DFT results

We ran r2SCAN+rVV10 on a single Co adatom on graphene under 1.5% of biaxial tension (remark: functionals disagree on its spin) and found that its distance to the nearest C atom (at the easiest hop's saddle) is 2.07 Å, its height above the clean surface's outermost atom (at the easiest hop's saddle) is 1.98 Å, its Bader charge (at the easiest hop's saddle) is 0.27 e and its magnitude of its Hirshfeld spin moment (at the easiest hop's saddle) is 2.83 μB.